Computed values

- TiFe2Co5 (I4/mmm), (100) surface, 5.8 Å film: PBEsol (remark: doubtful) density of states within about 0.2 eV of the Fermi level 1.022 states/eV per atom, spin polarisation near the Fermi level -59.23 %, largest spin moment on one atom 2.884 μB
- Hf2CrN3 (P-3m1, No. 164), substitutional Al on the Cr site, 1 in every 8 substituted: HSE06 net spin moment of the cell 14.57 μB, largest spin moment on one atom 2.357 μB
- Fe3Ni (R-3m, No. 166), (0001)-oriented surface, t_film = 4.0 Å: MEAM (force field) surface energy 2.5 J/m²
- ZrTi2AgN (P4/mmm, No. 123): PBEsol elastic constant C33 346.8 GPa, elastic constant C44 68.94 GPa, Poisson's ratio (Hill average) 0.281
- TiCoPtGa (R3m, No. 160): PBEsol+DMFT largest lasting moment of a d shell in the paramagnet 1.269 μB, largest instantaneous moment of a d shell 1.672 μB
- In6GaN7 (Imm2, No. 44), neutral native Ga interstitial, 28 atoms per supercell: HSE06 calculated widest gap near the Fermi level 0.233 eV, calculated gap between filled and empty levels 0.000 eV
- Sc2ZnO4 spinel, substitutional Pb on the Sc site, 1 in every 8 substituted: HSE06 (remark: doubtful) net spin moment of the cell 0.000 μB, largest spin moment on one atom 0.000 μB
- Sc5Ti3As8 (Cm): PET-MAD-S 1.6 (machine-learned potential) volume 20 Å³ per atom